{"compound": "PdTl2Cl6", "space_group": "Fm-3m", "method": "r²SCAN", "remark": "doubtful", "direction-averaged optical dielectric constant": 4.462, "directionally averaged long-wavelength refractive index": 2.112}